First-principles data

Within PBEsol, Ag₄S₃O₃ (P1) (remark: doubtful: the cell and its end members may not have kept one structure) is found to have an energy of mixing from Ag2O3 and Ag2S3 in the Fdd2 structure of 33.35 meV/atom.